DFT results

When the (110) surface plane of SrZn2Ag in P4/mmm, No. 123 (4.9 Å film) is calculated with RPBE, the electron work function is 2.9 eV.

We ran PBE on the (11-20) surface plane of TaAl in R-3m, No. 166 (8.8 Å film) and found that its electron work function is 3.8 eV.

When an ultrathin sheet of BiIn2SbTe6 in Cm, No. 8 (2 layers) is calculated with LDA (remark: doubtful), the electron work function is 5.2 eV.

We ran PBE+D3(BJ) on an ultrathin sheet of 4Hb-tantalum diselenide in P63/mmc, No. 194 (2 layers) (remark: doubtful) and found that its electron work function is 5.4 eV.

We ran PBE on an ultrathin sheet of TiZrPTe2 and found that its electron work function is 5.0 eV.

When the (100) surface plane of TaRe in Cmmm, No. 65 (6.3 Å film) is calculated with PBE, the electron work function is 4.0 eV.

We ran PBE on the (10-10) surface plane of AlGa2N3 in P-3m1, No. 164 (5.2 Å film) and found that its electron work function is 5.2 eV.

We ran LDA on an ultrathin sheet of 1T-titanium diselenide in P-3m1, No. 164 (1 layer) and found that its electron work function is 5.6 eV.

We ran r2SCAN+rVV10 on a sheet of Janus PtSSe in P3m1 (3 layers) (remark: doubtful) and found that its electron work function is 4.5 eV.

When an ultrathin sheet of HfZr2TaS8 is calculated with PBEsol, the electron work function is 5.3 eV.

We ran PBEsol on a film with its surfaces parallel to the (10-10) planes of tantalum hemicarbide (Ta2C) (about 8 Å thick, with W for the outermost Ta) and found that its electron work function is 4.1 eV.

As measured, TiSi2 (Fddd) has a work function of 3.95 eV. We ran PBEsol on the (100) surface plane of C54 titanium disilicide in Fddd, No. 70 (3.6 Å film) and found that its electron work function is 4.0 eV.